VMoN in No. 129; HSE06; mean density of states in a window of roughly ±0.2 eV centred on EF 0.444 states/eV per atom
Ca2MnO3 in No. 71; HSE06; mean density of states in a window of roughly ±0.2 eV centred on EF 0.075 states/eV per atom; spin polarization near the Fermi level 7.52 %; largest local magnetic moment (spin contribution) 3.315 μB
Cu2PtNi in No. 47; vdW-DF-C09 (remark: doubtful: the average over energy may be far from the value at the Fermi level itself, and can even change the other way); mean density of states in a window of roughly ±0.2 eV centred on EF 1.349 states/eV per atom
Mo3GeSi2 in No. 123; LDA (VWN); mean density of states in a window of roughly ±0.2 eV centred on EF 1.057 states/eV per atom
HfWCS in No. 187; vdW-DF2; mean density of states in a window of roughly ±0.2 eV centred on EF 0.521 states/eV per atom
WRu2Ni in P4/mmm, -1% uniaxial strain along [001]; PBEsol; mean density of states in a window of roughly ±0.2 eV centred on EF 0.584 states/eV per atom; mean Fermi velocity ⟨vF⟩ 4.619 10⁵ m/s; total energy per atom referenced to zero strain 1.014 meV atom⁻¹; uniaxial stress (tension positive) -2.479 GPa
CaYC4 in Cmmm, +1% uniaxial strain along [001]; r2SCAN+D3(BJ); mean density of states in a window of roughly ±0.2 eV centred on EF 0.146 states/eV per atom; total energy per atom referenced to zero strain 0.764 meV atom⁻¹; uniaxial stress (tension positive) 1.639 GPa
Sc2SbTe in R3m; r2SCAN; mean density of states in a window of roughly ±0.2 eV centred on EF 0.684 states/eV per atom; mean Fermi velocity ⟨vF⟩ 2.889 10⁵ m/s; direction-averaged Drude plasma frequency 2.780 eV; ab-plane unscreened plasma frequency 3.175 eV; c-axis unscreened plasma energy 1.738 eV; ρ0λ averaged over transport directions 20.65 10⁻¹⁶ Ω m²
Hf3TaC4 in No. 65; r2SCAN+rVV10; mean density of states in a window of roughly ±0.2 eV centred on EF 0.168 states/eV per atom
Pt in R-3m; rSCAN; mean density of states in a window of roughly ±0.2 eV centred on EF 1.724 states/eV per atom; mean Fermi velocity ⟨vF⟩ 3.743 10⁵ m/s
CrFeB2 in Amm2; MS-B86bl; mean density of states in a window of roughly ±0.2 eV centred on EF 0.365 states/eV per atom; mean Fermi velocity ⟨vF⟩ 3.455 10⁵ m/s; spin polarization near the Fermi level -21.54 %; largest local magnetic moment (spin contribution) 1.804 μB
ordered PbSi0.5Ge1.5 in No. 8, at 4 gigapascals; HSE06; mean density of states in a window of roughly ±0.2 eV centred on EF 0.019 states/eV per atom
AlB2Sb3 in No. 156; rMS-RPBEl; mean density of states in a window of roughly ±0.2 eV centred on EF 0.071 states/eV per atom
Zr2NiSi2 in No. 71; LDA; mean density of states in a window of roughly ±0.2 eV centred on EF 0.714 states/eV per atom
PdNi8 in I4/mmm; HISS (remark: doubtful: the run may have ended in a false, metastable or unconverged electronic or spin state); mean density of states in a window of roughly ±0.2 eV centred on EF 0.191 states/eV per atom; spin polarization near the Fermi level 10.91 %; largest local magnetic moment (spin contribution) 0.965 μB
SrRuIrAs2 in No. 119, at the lattice parameters of BaRuIrAs2; PBEsol; mean density of states in a window of roughly ±0.2 eV centred on EF 0.408 states/eV per atom; direction-averaged Drude plasma frequency 3.299 eV; ab-plane unscreened plasma frequency 3.535 eV; c-axis unscreened plasma energy 2.765 eV; ρ0λ averaged over transport directions 21.42 10⁻¹⁶ Ω m²; (ρλ)_ab 19.83 10⁻¹⁶ Ω m²